Simulation summary

At the RPBE level, substitutional S solute at the (221)[1-10] Σ9 symmetric tilt grain boundary of fcc Cu (GB doped with 1 S per 0.39 nm², tension along z (GB normal) at 0 K, ε<sub>xx</sub> = ε<sub>yy</sub> = 0, 80-site bicrystal, min. width 5.1 Å, inter-GB distance 12 Å, ε<sub>zz</sub> referred to the undoped bicrystal length, σ<sub>zz</sub> > 0 for tension) (remark: a rearranged structure's, as it has already given way in part) shows a normal stress at 12% elongation of 5.9 GPa, a normal stress at 15% elongation of 8.2 GPa, a normal stress at 16.5% elongation of 9.2 GPa and a normal stress at 18% elongation of 6.1 GPa.